compound, symmetry, system, theory, remark, result
Hg2SeTe5Zn4, #156, "neutral Te vacancy (VTe) (site 2 of 5), 48-atom cell, chemical potentials of the pure elements", r²SCAN+SOC, doubtful: it includes the strain energy of another functional's geometry, defect formation energy 1.80 eV
Ti4CuGaN2, P-6m2, "neutral Ti vacancy (site 1 of 2), 32-atom cell, from the pure elements", WC, doubtful: it includes the strain energy of another functional's geometry, defect formation energy 3.88 eV
LaH2Cl, R-3m, "sheet, 1 layer", PET-OMat-S+D3(BJ) (machine-learned potential), -, cleavage energy 0.28 J/m²
Zr2AgS4, Fd-3m, "Se substituting for S, 1 in 32", HSE06, -, substitution energy 0.38 eV
In2S3, R-3c, "Y substituting for In, 1 in 12", r2SCAN, -, lattice constant a 6.625 Å; lattice constant c 17.82 Å; mean distance from the doped site to its 6 nearest neighbours 2.721 Å; change in volume per atom 1.226 %
Cl2F12Pb7, #174, "neutral Pb vacancy (VPb) (next to 7 F), 42-site supercell", r2SCAN, -, calculated gap between filled and empty levels 1.678 eV
TaWCN, P-6m2, "(11-20) surface, 4.4 Å film", r2SCAN, -, surface energy 3.45 J/m²
Fe2Pd3Pt3, #69, -, GAM, not the ground state, density of states within about 0.4 eV of the Fermi level 0.994 states/eV per atom; spin polarisation near the Fermi level -51.38 %; largest spin moment on one atom 3.448 μB; magnetocrystalline anisotropy (positive for an easy axis) 0.016 meV/atom; magnetocrystalline anisotropy per volume (positive for an easy axis) 0.173 MJ/m³; orbital moment of the most magnetic element 0.094 μB
Gd2Te3 (1 0 0), #62, 11.9 Å slab, r2SCAN, -, net moment 2.80 μB per atom
In4AlP3Sb2, I-4m2, "Ge substituting for Sb, 1 in 6", HSE06, doubtful: it includes the strain energy of another functional's geometry, substitution energy 0.96 eV
Al2O3, Pbcn, "Pb substituting for Al, 1 in 16", PBEsol, doubtful: the cell isn't fully relaxed, substitution energy 7.91 eV
Pb3Se4Sn (0 1 0), #12, 6.4 Å slab, r2SCAN, -, mean distance to the nearest neighbour 2.840 Å; distance between the film's outermost nuclei 4.221 Å; shortest distance between two atoms 2.689 Å
W4Mo4Cr, Fmmm, "(100) surface, 8.8 Å film", HSE06, doubtful, density of states within about 0.2 eV of the Fermi level 0.641 states/eV per atom
Ni3V2O8, Cmce, "F substituting for O (site 2 of 3), 1 in 16", vdW-DF-C09, doubtful: it includes the strain energy of another functional's geometry, substitution energy -0.07 eV
BaLiP (11-20), #187, 17.5 Å slab, LDA, -, ionization potential 2.97 eV
TiSiC2, Pmc21, -, PET-MAD-S 1.6 (machine-learned potential), -, lowest optical phonon at the zone centre (negative if imaginary) 168.2 cm⁻¹
Ni2P2Sc (1 0 0), #139, 3.7 Å slab, HSE03, -, calculated band gap 0.00 eV
O6SnTa2 (1 1 0), #12, 10.6 Å slab, HSE06, -, electron affinity 4.01 eV
NbPt (1 0 0), #51, 9.2 Å slab, GAM, -, work function 4.53 eV
LaZnRhGe2, I-4m2, "(100) surface, 4.2 Å film", r2SCAN, -, work function 3.64 eV
MgFe6Ge4, -, "(0001) film, about 13 Å thick (on the ordered crystal's own axes), with Pb for the outermost Ge", r2SCAN, -, calculated band gap 0.00 eV
Ag2CaGaS4 (1 0 0), #121, 10.2 Å slab, PBEsol, -, work function 6.14 eV
MoW6 (0 0 1), #139, 11.0 Å slab, r2SCAN, -, surface energy 4.36 J/m²
fcc Ni (1 1 0), -, 3.7 Å slab, PBEsol, -, density of states within about 0.2 eV of the Fermi level 1.858 states/eV per atom; spin polarisation near the Fermi level -82.19 %; largest spin moment on one atom 0.792 μB
BiMg5 (10-10), #155, 8.0 Å slab, r2SCAN, -, calculated band gap 0.00 eV
Co3RuSi8, #69, "neutral Si antisite on the Co site (SiCo) (site 2 of 2), 24-atom cell, chemical potentials of the pure elements", BEEF-vdW, doubtful: it includes the strain energy of another functional's geometry, defect formation energy 1.95 eV
AgMg5Zn2, #69, "Al-for-Zn substitution (AlZn), substituted fraction x = 1/8", r2SCAN, -, lattice constant a 9.884 Å; lattice constant b 9.970 Å; lattice constant c 12.71 Å; mean distance from the doped site to its 9 nearest neighbours 2.813 Å; change in volume per atom 0.965 %
ordered TaW0.5Mo0.5Se4, #156, "I-for-Se substitution (ISe) (site 1 of 8), substituted fraction x = 1/24", HSE06+D3(BJ), -, density of states within about 0.4 eV of the Fermi level 0.273 states/eV per atom
AlCoGe (1 0 0), #129, 9.7 Å slab, optB86b-vdW, -, net moment 0.00 μB per atom
GaMgPt2 (10-10), #194, 11.0 Å slab, PBEsol, -, surface energy 1.74 J/m²
Al2Ca2Ga (0 1 0), #12, 4.5 Å slab, PBEsol, -, work function 3.22 eV
CrHf2N3 (0 0 1), #71, 13.8 Å slab, r2SCAN, -, mean distance to the nearest neighbour 2.151 Å; distance between the film's outermost nuclei 12.43 Å; shortest distance between two atoms 2.031 Å